Compound	Space group	Method	Spin magnetic moment of Fe [μ_B]	experiment
γ′-Fe4N	Pm-3m	rVV10	2.96	ordered moment 2 μB (perovskite type, for Fe, Fe(f) site)
LaFe<sub>4</sub>Sb<sub>12</sub>	Im-3, No. 204	vdW-DF-cx	0.27	-